DFT results

| Compound | Symmetry | Case | Functional | Result |
|---|---|---|---|---|
| GaInNSb | #6 | - | PBEsol | density 6.538 g/cm³; mean distance to the nearest neighbour 2.212 Å; lattice constant a 5.707 Å; lattice constant b 3.233 Å; lattice constant c 9.157 Å; β of the conventional cell 105.7 ° |
| BaPtSe6 | #2 | - | HSEsol | theoretical smallest direct gap 1.353 eV |
| AlN2Sc | #156 | +1% biaxial strain in the (11-20) plane | OFR2 | energy relative to the unstrained cell 1.729 meV/atom; mean in-plane stress, positive in tension 2.531 GPa |
| Ga2Ru | #70 | +2.25% biaxial strain in the (001) plane | PBEsol | volume 14 Å³/atom |
| Mg5SSe4 | #71 | - | HSE06 | theoretical smallest direct gap 2.718 eV |
| BaHfLa2O6 | #146 | - | PBEsol | mean electronic relative permittivity 4.431; long-wavelength refractive index (mean over directions) 2.105; birefringence (extraordinary less ordinary index) -0.067 |
| GaS4SrTl | #125 | - | HSE06 | energy of formation -1.0 eV/atom |
| B2NP | #115 | +2.4% biaxial strain in the (110) plane | HSE06 | theoretical band gap 1.9 eV |
| Al3MnRh2 | #123 | +2% biaxial strain in the (110) plane | HSE06 | density of states within about 0.2 eV of the Fermi level 0.268 states/eV per atom; spin polarisation near the Fermi level -43.66 %; largest spin moment on one atom 3.777 μB; energy relative to the unstrained cell 8.471 meV/atom; mean in-plane stress, positive in tension 4.444 GPa |
| O2Ra | #12 | - | AM05 | volume 18 Å³/atom |
| Au4Li | #139 | - | PET-OMat-S (machine-learned potential) | shear modulus (Hill average) 17.04 GPa; Young's modulus (Hill average) 48.04 GPa; elastic constant C11 134.3 GPa; elastic constant C12 77.17 GPa; elastic constant C13 84.25 GPa; elastic constant C33 83.72 GPa |
| CdHg5S4Te2 | P3m1 | +2% uniaxial strain along [11-20] | PBEsol | volume 28 Å³/atom |